Calculated properties

1. FePdRh (space group P4/nmm), (100)-oriented surface, 4.0 Å film: DFT (LDA) electronic DOS in a window of about ±0.2 eV centered on the Fermi energy 1.412 states/eV per atom, DOS spin polarization near EF -14.74 %, max. atomic spin moment ms 3.150 μ_B
2. Ag4CuMg5 (space group P4/mmm): HSE12s electronic DOS in a window of about ±0.2 eV centered on the Fermi energy 0.238 states/eV per atom
3. BaPRu (space group P4/nmm), (101)-oriented surface, 11.2 Å film: DFT (r2SCAN) electronic DOS in a window of about ±0.2 eV centered on the Fermi energy 0.707 states/eV per atom
4. DyHg (space group Pm-3m): hybrid DFT (HSE06) electronic DOS in a window of about ±0.2 eV centered on the Fermi energy 3.200 states/eV per atom, DOS spin polarization near EF -82.90 %, max. atomic spin moment ms 4.851 μ_B
5. AuCuZr, (100)-oriented film, about 8 Å thick, with Pt for the outermost Au: DFT (r2SCAN) electronic DOS in a window of about ±0.2 eV centered on the Fermi energy 0.587 states/eV per atom, DOS spin polarization near EF 20.02 %, max. atomic spin moment ms 0.501 μ_B
6. L12 Ir3Ti, (311)-oriented surface, 4.6 Å film: r²SCAN+SOC electronic DOS in a window of about ±0.2 eV centered on the Fermi energy 1.031 states/eV per atom
7. Co3Ag3Cu (space group R3m), (11-20) surface, 4.0 Å film: DFT (PBEsol) electronic DOS in a window of about ±0.2 eV centered on the Fermi energy 0.739 states/eV per atom, max. atomic spin moment ms 1.922 μ_B
8. MgSc2Se (space group R-3m), (11-20)-oriented surface, 7.2 Å film: r²SCAN+D3(BJ)-ATM electronic DOS in a window of about ±0.2 eV centered on the Fermi energy 0.786 states/eV per atom
9. AuPd2Sn4 (space group R-3m), (0001)-oriented surface, 9.2 Å film: WC electronic DOS in a window of about ±0.2 eV centered on the Fermi energy 0.648 states/eV per atom
10. AlAuC2Nb4 (space group P-6m2), (11-20)-oriented surface, 7.8 Å film: hybrid DFT (HSE06) electronic DOS in a window of about ±0.2 eV centered on the Fermi energy 0.376 states/eV per atom
11. Ir8Ni (space group I4/mmm), (100)-oriented surface, 8.1 Å film: DFT (LDA) electronic DOS in a window of about ±0.2 eV centered on the Fermi energy 1.250 states/eV per atom
12. Gd2CoAl4Ge2 (space group I4/mmm): hybrid DFT (HSE06) electronic DOS in a window of about ±0.2 eV centered on the Fermi energy 0.199 states/eV per atom, DOS spin polarization near EF -3.23 %, max. atomic spin moment ms 7.111 μ_B
13. Hf3RuPd2 (space group P4/mmm): hybrid DFT (HSE06) electronic DOS in a window of about ±0.2 eV centered on the Fermi energy 0.482 states/eV per atom
14. CoIr3Ru (space group C2/m), (100)-oriented surface, 9.7 Å film: vdW-DF2 electronic DOS in a window of about ±0.2 eV centered on the Fermi energy 1.185 states/eV per atom, DOS spin polarization near EF -3.43 %, max. atomic spin moment ms 1.615 μ_B
15. HfPd2Pt, (100)-oriented film, about 10 Å thick ({110} on the underlying tetragonal axes): DFT (r2SCAN) electronic DOS in a window of about ±0.2 eV centered on the Fermi energy 0.352 states/eV per atom
16. NSnTi2, (11-20)-oriented film, about 8 Å thick (on the ordered crystal's own axes): DFT (PBEsol) electronic DOS in a window of about ±0.2 eV centered on the Fermi energy 0.652 states/eV per atom
17. AgGaSr2 (space group P4/mmm), (110)-oriented surface, 5.4 Å film: AM05 (remark: doubtful) electronic DOS in a window of about ±0.2 eV centered on the Fermi energy 0.463 states/eV per atom
18. PtTe (space group P4_2/mmc), (101)-oriented surface, 3.4 Å film: DFT (PBEsol) (remark: doubtful) electronic DOS in a window of about ±0.2 eV centered on the Fermi energy 0.831 states/eV per atom
19. V2Mo3Cr4 (space group P-3m1), (10-10) surface, 10.9 Å film: HSEsol electronic DOS in a window of about ±0.2 eV centered on the Fermi energy 0.424 states/eV per atom
20. TaSnS4 (space group C2/m), sheet, 3 layers: HSE06+D3(BJ) electronic DOS in a window of about ±0.2 eV centered on the Fermi energy 0.325 states/eV per atom
21. Ba3Pd3Cu (space group C2/m), (001) surface, 14.9 Å film: SOGGA electronic DOS in a window of about ±0.2 eV centered on the Fermi energy 0.352 states/eV per atom
22. Al4CuMo (space group P4/mmm), (101)-oriented surface, 10.1 Å film: HISS electronic DOS in a window of about ±0.2 eV centered on the Fermi energy 0.437 states/eV per atom
23. ErKTe2 (space group R-3m): DFT (r2SCAN) (remark: doubtful) electronic DOS in a window of about ±0.2 eV centered on the Fermi energy 1.267 states/eV per atom
24. Ga4Ge2In3 (space group P-62m), (10-10)-oriented surface, 18.8 Å film: DFT (PBEsol) electronic DOS in a window of about ±0.2 eV centered on the Fermi energy 0.423 states/eV per atom
25. CoTi4 (space group I4/m): BLYP electronic DOS in a window of about ±0.2 eV centered on the Fermi energy 1.346 states/eV per atom
26. AsCuFSr (space group P4/nmm): MS1 electronic DOS in a window of about ±0.2 eV centered on the Fermi energy 0.364 states/eV per atom
27. AsBi2La4N2 (space group C2/m), (010)-oriented surface, 4.2 Å film: DFT (r2SCAN) electronic DOS in a window of about ±0.2 eV centered on the Fermi energy 0.792 states/eV per atom
28. CoIr3 (space group R-3m), (11-20)-oriented surface, 8.0 Å film: DFT (r2SCAN) electronic DOS in a window of about ±0.2 eV centered on the Fermi energy 1.142 states/eV per atom, DOS spin polarization near EF -17.07 %, max. atomic spin moment ms 2.180 μ_B
29. AgTiZr, (101)-oriented film, about 10 Å thick, with Li for the outermost Ag: DFT (PBEsol) electronic DOS in a window of about ±0.2 eV centered on the Fermi energy 1.217 states/eV per atom, DOS spin polarization near EF 0.77 %, max. atomic spin moment ms 0.406 μ_B
30. GaPtSi (space group P4/nmm), (100)-oriented surface, 10.2 Å film: hybrid DFT (HSE06) (remark: doubtful) electronic DOS in a window of about ±0.2 eV centered on the Fermi energy 0.338 states/eV per atom
31. GaIn2Zr (space group I4/mmm), (100)-oriented surface, 6.1 Å film: r²SCAN+SOC electronic DOS in a window of about ±0.2 eV centered on the Fermi energy 0.592 states/eV per atom
32. B4Co2Ta (space group Immm): hybrid DFT (HSE06) electronic DOS in a window of about ±0.2 eV centered on the Fermi energy 0.204 states/eV per atom